Computed values

Crystal, Symmetry, Case, Method, Result, expt.
ThW₂SiC, Cmcm, -, r2SCAN meta-GGA, ρ 12.59 g/cc; energy above the lowest-energy combination of other phases -36 meV atom⁻¹; crystal binding energy relative to isolated atoms 7.26 eV per atom; density of states at the Fermi level 0.36 per eV per atom, -
Sc₂(SO₄)₃, R3̄, -, r2SCAN meta-GGA, ρ 2.52 g/cc; crystal binding energy relative to isolated atoms 5.25 eV per atom, density = 2.58 g/cm³ (293 K)
NdCo₂Ge₂, I4/mmm, -, DFT (PBEsol), ρ 8.47 g/cc; energy above the lowest-energy combination of other phases -65 meV atom⁻¹; density of states at the Fermi level 0.65 per eV per atom, -
Ca₂Ir₃O₈, C2/m, nonmagnetic calculation, r2SCAN meta-GGA, ρ 7.73 g/cc; crystal binding energy relative to isolated atoms 5.33 eV per atom; density of states at the Fermi level 0.781 per eV per atom, -
LiNiVO₄, P4₃22, -, r2SCAN+U, ρ 4.36 g/cc; energy above the lowest-energy combination of other phases -7 meV atom⁻¹, "LiNiVO4 (spinel, Fd-3m): density = 4.328 g/cm³ (X-ray density)"
Dy2BC, C2/m, -, r2SCAN meta-GGA, ρ 7.65 g/cc; energy above the lowest-energy combination of other phases 5 meV atom⁻¹; density of states at the Fermi level 0.39 per eV per atom, -
LuBiO₃, R3c, -, r2SCAN meta-GGA, ρ 9.41 g/cc; energy above the lowest-energy combination of other phases 42 meV atom⁻¹; crystal binding energy relative to isolated atoms 5.56 eV per atom, -
K3InSb2, Ibam, -, r2SCAN meta-GGA, ρ 3.28 g/cc; energy above the lowest-energy combination of other phases -11 meV atom⁻¹; crystal binding energy relative to isolated atoms 2.26 eV per atom, -
NdRe₂Ge₂, C2/m, -, r2SCAN meta-GGA, ρ 11.56 g/cc; energy above the lowest-energy combination of other phases -3 meV atom⁻¹; density of states at the Fermi level 0.33 per eV per atom, -
Ba₁₁(CN₂)₂N₆, Pnn2, -, r2SCAN meta-GGA, ρ 5.12 g/cc; energy above the lowest-energy combination of other phases 29 meV atom⁻¹; crystal binding energy relative to isolated atoms 4.43 eV per atom, -
HfCd, P4/nmm, -, r2SCAN meta-GGA, ρ 11.34 g/cc; energy above the lowest-energy combination of other phases -13 meV atom⁻¹; crystal binding energy relative to isolated atoms 3.81 eV per atom; density of states at the Fermi level 0.50 per eV per atom, -
Zr₂TiN₃, Immm, -, r2SCAN meta-GGA, ρ 6.68 g/cc; energy above the lowest-energy combination of other phases 64 meV atom⁻¹; crystal binding energy relative to isolated atoms 6.95 eV per atom; density of states at the Fermi level 0.38 per eV per atom, -
In₂Sn, C2/m, -, vdW-DF3-opt2, ρ 7.16 g/cc; energy above the lowest-energy combination of other phases 8 meV atom⁻¹; density of states at the Fermi level 0.49 per eV per atom, -
Mn₃Al₂Ge, Cmmm, -, r2SCAN meta-GGA, ρ 5.81 g/cc; energy above the lowest-energy combination of other phases 20 meV atom⁻¹; crystal binding energy relative to isolated atoms 3.71 eV per atom; density of states at the Fermi level 0.42 per eV per atom, -
CaCu₂O₂, P4₁2₁2, -, r2SCAN meta-GGA, ρ 4.73 g/cc; energy above the lowest-energy combination of other phases 64 meV atom⁻¹; crystal binding energy relative to isolated atoms 4.66 eV per atom, -
Au₅CdAl₂, Immm, -, r2SCAN meta-GGA, ρ 12.89 g/cc; energy above the lowest-energy combination of other phases 6 meV atom⁻¹; density of states at the Fermi level 0.30 per eV per atom, -
SmRuGe, P4/nmm, -, r2SCAN meta-GGA, ρ 8.69 g/cc; energy above the lowest-energy combination of other phases 33 meV atom⁻¹; density of states at the Fermi level 0.71 per eV per atom, -
Ba₂Mo₃O₁₀, C2/m, -, r2SCANh, ρ 5.95 g/cc; energy above the lowest-energy combination of other phases 94 meV atom⁻¹, -
Cu₃Mg₂O₅, Cmmm, -, r2SCAN+U, ρ 5.18 g/cc; energy above the lowest-energy combination of other phases 284 meV atom⁻¹, -
Sm₃AuO₆, P1̄, -, r2SCAN meta-GGA, ρ 8.52 g/cc; energy above the lowest-energy combination of other phases -10 meV atom⁻¹, -
Ba8Zr3Sb4O24, I4/mmm, -, HSE06 hybrid DFT, ρ 6.57 g/cc; energy above the lowest-energy combination of other phases -21 meV atom⁻¹, -
ZrGa, I41/amd, -, r2SCAN meta-GGA, ρ 6.95 g/cc; energy above the lowest-energy combination of other phases -53 meV atom⁻¹; crystal binding energy relative to isolated atoms 4.98 eV per atom; density of states at the Fermi level 0.47 per eV per atom, -
SnSi₃Te₄, R3m, -, r2SCAN+rVV10, ρ 5.39 g/cc; energy above the lowest-energy combination of other phases 295 meV atom⁻¹; crystal binding energy relative to isolated atoms 3.34 eV per atom, -
BaGaBi2, C2/c, -, r2SCAN meta-GGA, ρ 7.75 g/cc; energy above the lowest-energy combination of other phases 54 meV atom⁻¹; crystal binding energy relative to isolated atoms 2.94 eV per atom; density of states at the Fermi level 0.42 per eV per atom, -
KOsF6, R-3, -, r2SCAN meta-GGA, ρ 4.87 g/cc; energy above the lowest-energy combination of other phases -151 meV atom⁻¹; crystal binding energy relative to isolated atoms 4.19 eV per atom, -
Sc₃CuGa₂, P3̄m1, -, r2SCAN meta-GGA, ρ 5.15 g/cc; energy above the lowest-energy combination of other phases 32 meV atom⁻¹; crystal binding energy relative to isolated atoms 4.15 eV per atom; density of states at the Fermi level 0.56 per eV per atom, -
CaMgSn₂As₄, I4̄, -, r2SCAN+rVV10, ρ 4.25 g/cc; energy above the lowest-energy combination of other phases 117 meV atom⁻¹; crystal binding energy relative to isolated atoms 3.36 eV per atom, -
ScBO₂Se, Cmc2₁, -, r2SCAN+rVV10, ρ 3.33 g/cc; energy above the lowest-energy combination of other phases 87 meV atom⁻¹; crystal binding energy relative to isolated atoms 6.33 eV per atom, -
Zn₄Te₃Se, R3m, -, r2SCAN meta-GGA, ρ 5.54 g/cc; energy above the lowest-energy combination of other phases 21 meV atom⁻¹; crystal binding energy relative to isolated atoms 2.52 eV per atom, -
CaFe2O4-type SrY₂O₄, -, -, r2SCAN meta-GGA, ρ 5.34 g/cc; energy above the lowest-energy combination of other phases -11 meV atom⁻¹; crystal binding energy relative to isolated atoms 6.67 eV per atom, "density = 5.28 g/cm³ (ceramic, 298 K, bulk density of sintered sample, 98.8% dense)"
Hf2NbMn8Al, P3m1, -, r2SCAN meta-GGA, ρ 8.49 g/cc; energy above the lowest-energy combination of other phases 35 meV atom⁻¹; crystal binding energy relative to isolated atoms 4.19 eV per atom; density of states at the Fermi level 0.73 per eV per atom, -
LaNi₅Si₂, Immm, -, r2SCAN meta-GGA, ρ 7.32 g/cc; energy above the lowest-energy combination of other phases 59 meV atom⁻¹; crystal binding energy relative to isolated atoms 5.08 eV per atom; density of states at the Fermi level 0.51 per eV per atom, -